- ScPt2Be3 intermetallic (space group P6/mmm): a calculation of the electrons' pair interaction (RPA screening on LDA's bands) screened Coulomb repulsion μ 0.26